Calculated properties

compound, symmetry, functional, VB spin splitting [meV], α (VB spin splitting) [eV Å], conduction-band spin splitting [meV], coefficient α of the linear-in-k spin splitting in the conduction band [eV Å]
C17H15BrO3S, P-1, r²SCAN with spin–orbit coupling, 0.00, 0.00, 0.00, 0.00
ZnCaGeO₄, Cmcm, r²SCAN with spin–orbit coupling, 0.00, 0.00, 0.00, 0.00